First-principles data

According to r2SCAN+D3(BJ), As$_4$BrI$_3$Se$_4$ (Cm, #8) has an enthalpy of formation of -0.3 eV per atom.
At the DFT (LDA) level, Au$_2$SSe$_2$Sn (Cmc2$_1$, #36) (remark: doubtful: it includes the strain energy of another functional's geometry) shows an enthalpy of formation of 0.0 eV per atom.
At the LAK level, AsCa$_5$P$_7$ (Cm, #8) (remark: doubtful: it includes the strain energy of another functional's geometry) shows an enthalpy of formation of -1.0 eV per atom.
According to DFT (r2SCAN), RbKCaH4 (I4mm) has an enthalpy of formation of -0.4 eV per atom.
At the DFT-PBEsol level, CdIn$_4$O$_8$Zn (R3m, #160) shows an enthalpy of formation of -1.5 eV per atom.
At the PET-OMat-S (machine-learned potential) level, PdSrZn$_3$ (I4mm, #107) shows an enthalpy of formation of -0.4 eV per atom.
At the PET-MAD-S 1.6+D3(BJ) (machine-learned potential) level, ZnSbS3 (C2/m) shows an enthalpy of formation of -0.4 eV per atom.
According to hybrid DFT (HSE06), CHf$_4$N$_3$ (I4/mmm, #139) has an enthalpy of formation of -1.6 eV per atom.